Calculated properties

monoclinic PdPtSi2 (palladium platinum silicide) (space group P2_1/m, #11), (0 1 1)-oriented surface by r2SCAN meta-GGA (remark: on (011), nearest to Si) -> H2 dissociation barrier starting from the gas-phase molecule at the r2SCAN level 0.32 eV, r²SCAN transition state energy for dissociative chemisorption of H2 0.32 eV